Calculations on B2 CoAl [Pm-3m] (+2% uniaxial strain along [111]) with EAM (force field) (remark: without LO-TO splitting) yield a top zone-centre optical mode of 377 cm^-1.
With r2SCAN+rVV10, we obtain for Sn4Ge7Si [P3m1] ((0001)-plane biaxial strain: -1.6%) a N(E) within ~0.4 eV of E_F of 0.115 states/eV per atom.
With LDA, we obtain for AuSn4 [Ccce] (+1.2% uniaxial strain along [001]) (remark: doubtful) an E(ε) − E(0) of 0.979 meV/atom.
With AM05, we obtain for Mg6SSe4Te [P3m1] (remark: doubtful: it includes the strain energy of another functional's geometry) a formation energy from the elements of -1.1 eV per atom.